HISS run on LuLaS2 (space group P4/mmm, #123) finished: bulk modulus K = 98 GPa
PET-OMAD-S (machine-learned potential) run on Al2GaYN4 (space group Cm, #8) finished: bulk modulus K = 156 GPa